Task: estimate the HSE06@PBE result for an isolated sheet of monoclinic Pt2Sn2S7Se (space group Cm) (number of layers: 1) (remark: doubtful).
Answer: electron affinity 4.47 eV

Task: estimate the DFT-PBE result for the (11-20) surface of Cu2InAlSe4 (space group P-3m1) (9.9 Å film).
Answer: electron affinity 4.91 eV

Q: What does DFT (LDA) give for cubic KCsO (110) (space group F-43m) (film 4.7 angstroms in thickness)?
A: The electron affinity is 1.44 eV.

Task: estimate the DFT (r2SCAN) result for orthorhombic Si2N2O (110) (space group Cmc2_1) (film 14.2 angstroms in thickness).
Answer: electron affinity 2.62 eV

Task: estimate the hybrid DFT (HSE06) result for monoclinic CoIn2Na3O6 (010) (space group C2/m) (film 14.1 angstroms in thickness).
Answer: electron affinity 2.74 eV

Q: What does DFT-PBEsol give for the (11-20) surface of CdGeN2 (space group P3m1) (9.8 Å film)?
A: The electron affinity is 4.91 eV.

Experimentally, BN (cubic, F-43m) has an electron affinity of -0.3 eV.
Task: estimate the r²SCAN+rVV10 result for an isolated sheet of hexagonal BN (space group P-6m2) (3-layer).
Answer: electron affinity 1.02 eV

When SnS2 (P-3m1) is measured, the electron affinity is 4.2 eV.
Q: What does PBE+D3(BJ) give for an isolated sheet of 4H-SnS2 (space group P6_3mc) (3-layer)?
A: The electron affinity is 5.31 eV.

Task: estimate the DFT-PBEsol result for orthorhombic AlGaInSb3 (100) (space group Imm2) (film 4.4 angstroms in thickness).
Answer: electron affinity 3.95 eV

Task: estimate the DFT-PBEsol result for the (010) surface of Sr3As4 (space group Fdd2) (8.9 Å film).
Answer: electron affinity 2.68 eV

Task: estimate the PBE0@PBE result for the (010) surface of HfSnS4 (space group Pc) (6.3 Å film).
Answer: electron affinity 4.83 eV

Task: estimate the RPBE result for diamond-cubic Ge (001) (space group Fd-3m) (H-capped slab of thickness 13.0 Å).
Answer: electron affinity 3.85 eV

Task: estimate the DFT-PBEsol result for a (110) film of BAs (about 14 Å thick).
Answer: electron affinity 4.87 eV

Task: estimate the r²SCAN+D3(BJ)-ATM result for monoclinic Cu2GeS3 (010) (film 5.7 angstroms in thickness).
Answer: electron affinity 5.28 eV

Q: What does HSE06@PBE give for an isolated sheet of rhombohedral BiSbTe3 (space group R3m) (number of layers: 1) (remark: doubtful)?
A: The electron affinity is 4.05 eV.

Task: estimate the HSE06@PBE result for orthorhombic SnGeO4 (010) (space group Cmmm) (film 9.8 angstroms in thickness).
Answer: electron affinity 6.06 eV

Q: What does DFT (r2SCAN) give for the (010) surface of Mg2CdZn2Te5 (space group Imm2) (8.9 Å film)?
A: The electron affinity is 3.31 eV.

Q: What does DFT (LDA) give for monoclinic BiSbSTe2 (010) (space group Pm) (film 10.5 angstroms in thickness)?
A: The electron affinity is 4.64 eV.

Task: estimate the DFT-PBEsol result for rhombohedral AlInCdO4 (11-20) (space group R3m) (film 8.4 angstroms in thickness).
Answer: electron affinity 4.70 eV

Task: estimate the SCAN result for zinc-blende CuCl (110) (film 11.5 angstroms in thickness) (remark: doubtful: the cells may differ in a second way, such as a distortion that only some of them made, so their differences needn't come from the stated change).
Answer: electron affinity 3.77 eV

Measurements on HfO2 (phase not stated) find an electron affinity of 2.7 eV.
Task: estimate the DFT (r2SCAN) result for the (001) surface of anatase HfO2 (space group I41/amd) (13.1 Å film).
Answer: electron affinity 2.06 eV

Q: What does DFT-PBEsol give for the (001) surface of PtSnSe (space group P213) (12.7 Å film)?
A: The electron affinity is 4.74 eV.

Q: What does PBE+D3(BJ) give for a sheet of InGaSe2 (space group P-3m1) (1 layer) (remark: doubtful)?
A: The electron affinity is 4.23 eV.

Q: What does HSE06@PBE give for monoclinic Ge2SiN4 (010) (space group P2_1/m) (film 6.0 angstroms in thickness)?
A: The electron affinity is 4.35 eV.

Task: estimate the DFT-PBEsol result for trigonal Al2PSb (11-20) (space group P3m1) (film 4.1 angstroms in thickness).
Answer: electron affinity 3.87 eV

Q: What does optB86b-vdW give for the (100) surface of Zn5S4Te (space group I-4m2) (7.8 Å film)?
A: The electron affinity is 3.81 eV.

Task: estimate the HSE06@PBE result for wurtzite BP (11-20) (space group P6_3mc) (film 4.8 angstroms in thickness).
Answer: electron affinity 5.21 eV

Task: estimate the DFT-PBE result for rhombohedral AlGaNAs (11-20) (space group R3m) (film 3.5 angstroms in thickness).
Answer: electron affinity 3.10 eV

Q: What does PBE+D3(BJ) give for an isolated sheet of orthorhombic W2S3Te (space group Pmn2_1) (number of layers: 1) (remark: doubtful)?
A: The electron affinity is 4.16 eV.

Q: What does DFT (LDA) give for a sheet of Sn2Ge2SSe3 (space group Pm) (1 layer) (remark: doubtful)?
A: The electron affinity is 4.23 eV.

In the lab, SiO2 (amorphous) shows an electron affinity of 0.9 eV (300 K, approximate).
Task: estimate the PBE+D4 result for α-quartz SiO2 (0001) (space group P3_221) (film 5.5 angstroms in thickness).
Answer: electron affinity 4.71 eV

Experimentally, BeO (P63mc) has an electron affinity of 1.5 eV.
Task: estimate the DFT-PBEsol result for wurtzite BeO (11-20) (film 10.8 angstroms in thickness).
Answer: electron affinity 1.27 eV